Simulation summary

[r2SCAN meta-GGA] KRhS2 (R3m): single-crystal elastic constant C13 = 39.73 GPa, single-crystal elastic constant C33 = 104.2 GPa, single-crystal elastic constant C44 = 32.40 GPa, ν_VRH = 0.274, polycrystalline longitudinal sound velocity = 5.367 km/s, polycrystalline transverse sound velocity = 2.995 km/s